[RPBE//r²SCAN+rVV10] initially bare Mo(110), after adsorbing 14.3 N per nm², reaction 1/2 N2(g) → N(surface), 0.84 nm² cell (remark: r2SCAN+rVV10 missed its lab check; a rebuilt layer, which a real surface needn't reach): average reaction energy from zero to this coverage = -0.88 eV, average ΔE of reaction over the coverage range from 10.7 per nm² to the present coverage = -0.44 eV
[RPBE//r²SCAN+rVV10] pristine monoclinic HfO2(-111) slab after swapping 1.5 O atoms per nm² for 2 F atoms each, reaction O(surface) + F2(g) → 2 F(surface) + 1/2 O2(g), surface unit cell of 1.31 nm² (remark: not checked against measurements): average reaction energy from zero to this coverage = -4.90 eV